First-principles data

At the PBE0 level, cesium lanthanum fluoride (Cs2LaF5) in Pnma shows an energy for water vapour to drive off HF of 0.98 eV per HF.